Task: estimate the GGA-PBEsol result for the solute Ru on the (111) surface of Cu [Fm-3m] (unreconstructed, with the B step (close-packed, with a triangular microfacet), on the vicinal (332) surface with terraces 11.7 Å wide, one Ru per 7.6 Å of step, with Ru in place of a step-edge Cu atom).
Answer: local magnetic moment on Ru 0.5 Bohr magnetons